compound	space group	method	enthalpy of formation [eV/atom]
BiMgCrO5	#14	r²SCAN+U	-2.01
Y5As2O10Br	C2/m	r2SCAN meta-GGA	-3.11
YMg4Rh	#51	r2SCAN meta-GGA	-0.31
NiAuGa4	#123	r2SCAN meta-GGA	-0.29
Mg2ICl3	P-3m1	r²SCAN+rVV10	-1.95
Au4InBi2Sb	#139	r²SCAN+rVV10	-0.02
PaRu3H	#221	r2SCAN meta-GGA	-0.38
AuSb2As2	#12	r²SCAN+rVV10	0.07
Li14Mn2S9	#147	r2SCAN meta-GGA	-1.43
CaYZn4	#71	r2SCAN meta-GGA	-0.37
FeNi2	#12	r2SCAN meta-GGA	-0.06
Zr2V3Mo	#166	r2SCAN meta-GGA	-0.04
MgAg6Zn3	P21/m	r2SCAN meta-GGA	-0.06
Mg11Pd4Au9	Cmmm	r2SCAN meta-GGA	-0.59
DyIrIn	#189	r2SCAN meta-GGA	-0.83
Fr2RbScCl6	#225	r²SCAN+rVV10	-2.45